First-principles data

formula  theory  result
Se for Si in the film (site 8, with 7 Ti and 3 Si as neighbours) at a contact of amorphous Ti0.50Si0.50 on Si, sample 17  r2SCAN (VASP, relaxed)  segregation energy from the bulk -1.21 eV; shift of the electron barrier -0.0347 eV; volume added by the dopant 3.29 Å³
amorphous Ti0.33(Si,Ge)0.67 contact to Si0.5Ge0.5 with In substituting for Si in the film (site 1 of sample 4, neighbours: 3 Ti, 3 Ge)  PET-MAD (a learned potential, unrelaxed)  segregation energy from the bulk -0.0969 eV
P replacing Si in atomic plane 1 of the interface between amorphous Ti0.50Si0.50 and Si (site 5, coordinated to 1 Ti and 4 Si, wide sample 6)  PET-MAD (a learned potential, unrelaxed)  segregation energy from the bulk -0.0855 eV
a-Ti0.50Si0.50/Si (contact sample 22, dopant: B_Si, plane 3, site 2, NN: 4 Si)  PET-MAD (a learned potential, unrelaxed)  segregation energy from the bulk -0.07 eV
C substituting for Si in the amorphous Ti0.50(Si,Ge)0.50 film of a contact to Si0.5Ge0.5 (sample 12, site 9, 5 Ti and 1 Si neighbors)  PET-MAD (a learned potential, unrelaxed)  segregation energy from the bulk -0.582 eV
aluminum dopant replacing germanium at site 3 of atomic plane 5 (coordinated by 3 Ge and 1 Si) at the interface between Si0.5Ge0.5 and amorphous Ti0.50(Si,Ge)0.50, sample 9  r2SCAN (VASP, relaxed, k points: 4)  segregation energy from the bulk -0.269 eV; shift of the electron barrier 0.956 eV; volume added by the dopant -0.551 Å³
S for Si in plane 1 (site 1, with 4 Si as neighbours) at a contact of amorphous Ti0.33Si0.67 on Si, sample 2  HSE06+SOC  segregation energy from the bulk -1.82 eV; shift of the electron barrier -0.488 eV
a-Ti0.50Si0.50/Si (contact sample 17, dopant: Ga_Si, plane 3, site 1, NN: 4 Si)  HSE06+SOC  segregation energy from the bulk -0.607 eV; shift of the electron barrier 0.456 eV
substitutional Ga on Si site 1 (2 Ge and 2 Si neighbors) in layer 4 of the a-Ti0.50(Si,Ge)0.50/Si0.5Ge0.5 interface (sample 1)  r2SCAN (VASP, relaxed)  segregation energy from the bulk -0.146 eV; shift of the electron barrier 0.809 eV; volume added by the dopant 1.81 Å³
a-Ti0.50Si0.50/Si (contact sample 2, dopant: In_Si, plane 4, site 4, NN: 4 Si)  HSE06+SOC  segregation energy from the bulk -0.957 eV; shift of the electron barrier 0.526 eV
P for Ge in plane 2 (site 2, with 4 Ge as neighbours) at a contact of amorphous Ti0.50Ge0.50 on Ge, sample 1  HSE06 (our DFT code, unrelaxed)  segregation energy from the bulk -0.405 eV; shift of the electron barrier -0.411 eV
Sn for Si in plane 4 (site 1, with 4 Si as neighbours) at a contact of amorphous Ti0.50Si0.50 on Si, sample 23  r2SCAN (VASP, relaxed)  segregation energy from the bulk 0.057 eV; shift of the electron barrier -0.0384 eV; volume added by the dopant 7.18 Å³
S for Ge in plane 3 (site 5, with 4 Si as neighbours) at a contact of amorphous Ti0.50(Si,Ge)0.50 on Si0.5Ge0.5, wide sample 1  r2SCAN (VASP, relaxed)  segregation energy from the bulk -0.917 eV; shift of the electron barrier -0.421 eV; volume added by the dopant 0.375 Å³
arsenic dopant occupying silicon site 7 (surrounded by 7 Ti, 2 Ge and 1 Si) in the film of an a-Ti0.50(Si,Ge)0.50-on-Si0.5Ge0.5 contact (wide sample 3)  PET-MAD (a learned potential, unrelaxed)  segregation energy from the bulk -0.492 eV
a-Ti0.50Si0.50/Si (contact sample 14, dopant: Sb_Si, plane 4, site 1, NN: 4 Si)  r2SCAN (VASP, relaxed, spin orbit: False)  segregation energy from the bulk -0.338 eV; shift of the electron barrier -0.437 eV; volume added by the dopant 9.13 Å³
C in a void of the film (site 1, with no as neighbours) at a contact of amorphous Ti0.33Si0.67 on Si, sample 3  r2SCAN (VASP, relaxed)  segregation energy from the bulk -0.182 eV; shift of the electron barrier -0.151 eV; volume added by the dopant 1.66 Å³